Computed values

At the ωB97M-V//ωB97X-D3(BJ) level, the gas-phase dissociation La(NH2)(NEtMe)2⁺ → La(NEtMe)2 + NH2⁺ (remark: not checked against measurements) shows a D(0 K) of 8.75 eV.

At the ωB97M-V//ωB97X-D3(BJ) level, the gas-phase dissociation PH(NEt2)2⁺ → PH(NEt2)⁺ + NEt2 (remark: not checked against measurements) shows a D(0 K) of 2.17 eV.

At the ωB97M-V//ωB97X-D3(BJ) level, the gas-phase dissociation TeMe(OSiMe3)⁺ → Te(OSiMe3) + CH3⁺ (remark: not checked against measurements) shows a D(0 K) of 4.46 eV.

According to ωB97M-V//ωB97X-D3(BJ), the gas-phase dissociation SeCl(OSiMe3)⁻ → Se(OSiMe3) + Cl⁻ (remark: not checked against measurements) has a D(0 K) of 0.87 eV.

At the ωB97M-V//ωB97X-D3(BJ) level, the gas-phase dissociation ScCl2(OSiMe3)⁺ → ScCl(OSiMe3)⁺ (rearranged) + Cl (remark: not checked against measurements) shows a D(0 K) of 1.98 eV.

According to ωB97M-V//ωB97X-D3(BJ), the gas-phase dissociation BCl2(hmds)⁺ → BCl2⁺ + hmds (hmds: bis(trimethylsilyl)amido) (remark: not checked against measurements) has a D(0 K) of 4.39 eV.

According to ωB97M-V//ωB97X-D3(BJ), the gas-phase dissociation ZrH(vinyl)3⁺ (rearranged) → ZrH(vinyl)2⁺ + C2H3 (remark: not checked against measurements) has a D(0 K) of 3.75 eV.

At the ωB97M-V//ωB97X-D3(BJ) level, the gas-phase dissociation TiPh(OMe)3⁻ → TiPh(OMe)2 + OCH3⁻ (remark: not checked against measurements) shows a D(0 K) of 3.45 eV.

According to ωB97M-V//ωB97X-D3(BJ), the gas-phase dissociation PdH(hfac)⁻ → PdH + hfac⁻ (hfac: hexafluoroacetylacetonato) (remark: not checked against measurements) has a D(0 K) of 1.29 eV.

At the ωB97M-V//ωB97X-D3(BJ) level, the gas-phase dissociation Se(NH2)(NEt2)⁺ → Se(NEt2) + NH2⁺ (remark: not checked against measurements; the ion is at best metastable) shows a D(0 K) of 6.06 eV.

According to ωB97M-V//ωB97X-D3(BJ), the gas-phase dissociation MoCl(NCMe)2⁺ (rearranged) → MoCl(NCMe)⁺ + MeCN (NCMe: acetonitrile) (remark: not checked against measurements; unsure, as CCSD(T) disagrees) has a D(0 K) of 2.00 eV.

At the ωB97M-V//ωB97X-D3(BJ) level, the gas-phase dissociation SbCl3(SMe2)⁺ (in loosely held pieces) → SbCl2(SMe2)⁺ + Cl (remark: not checked against measurements) shows a D(0 K) of 1.40 eV.

According to ωB97M-V//ωB97X-D3(BJ), the gas-phase dissociation Zr(SiMe3)(OMe)3⁺ → Zr(OMe)3⁺ + SiMe3 (remark: not checked against measurements) has a D(0 K) of 1.57 eV.

At the ωB97M-V//ωB97X-D3(BJ) level, the gas-phase dissociation BMe2(NiPr2)⁺ → BMe2⁺ + NiPr2 (remark: not checked against measurements) shows a D(0 K) of 3.14 eV.

At the ωB97M-V//ωB97X-D3(BJ) level, the gas-phase dissociation Rh(iPr-amd)(C2H4)⁻ → Rh(C2H4)⁻ + iPr-amd (iPr-amd: N,N'-diisopropylacetamidinato) (remark: not checked against measurements; spin-contaminated) shows a D(0 K) of 3.75 eV.

According to ωB97M-V//ωB97X-D3(BJ), the gas-phase dissociation Co(acac)(C2H4)⁻ → Co(C2H4)⁻ + acac (acac: acetylacetonato) (remark: not checked against measurements; a ground state's spin is unsure; spin-contaminated) has a D(0 K) of 4.51 eV.

At the ωB97M-V//ωB97X-D3(BJ) level, the gas-phase dissociation TaCl3(NMe2)⁺ → TaCl3 + NMe2⁺ (rearranged) (remark: not checked against measurements; a ground state's spin is unsure; spin-contaminated) shows a D(0 K) of 2.95 eV.

According to ωB97M-V//ωB97X-D3(BJ), the gas-phase dissociation CoCp(CO)(thf)⁺ → CoCp(CO) + THF⁺ (thf: tetrahydrofuran) (remark: not checked against measurements) has a D(0 K) of 3.95 eV.

According to ωB97M-V//ωB97X-D3(BJ), the gas-phase dissociation Zr(OMe)4(PH3)⁻ → Zr(OMe)3(PH3) + OCH3⁻ (remark: not checked against measurements; the ion is at best metastable) has a D(0 K) of 2.85 eV.

At the ωB97M-V//ωB97X-D3(BJ) level, the gas-phase dissociation Zr(NCO)(NMe2)3⁺ → Zr(NCO)(NMe2)2⁺ + NMe2 (remark: not checked against measurements) shows a D(0 K) of 2.37 eV.

According to ωB97M-V//ωB97X-D3(BJ), the gas-phase dissociation SiH2(PH3)⁻ (in loosely held pieces) → SiH2⁻ + PH3 (remark: not checked against measurements) has a D(0 K) of 0.14 eV.

According to ωB97M-V//ωB97X-D3(BJ), the gas-phase dissociation PdH(hfac)⁺ (rearranged) → PdH + hfac⁺ (rearranged) (hfac: hexafluoroacetylacetonato) (remark: not checked against measurements) has a D(0 K) of 5.32 eV.

According to ωB97M-V//ωB97X-D3(BJ), the gas-phase dissociation BH2(SMe)⁺ → BH2 + SMe⁺ (rearranged) (remark: not checked against measurements) has a D(0 K) of 2.99 eV.

According to ωB97M-V//ωB97X-D3(BJ), the gas-phase dissociation SiF3(iPr-amd)⁻ → SiF3⁻ + iPr-amd (iPr-amd: N,N'-diisopropylacetamidinato) (remark: not checked against measurements; the ion is at best metastable; a dipole-bound anion wouldn't show in this basis) has a D(0 K) of 2.26 eV.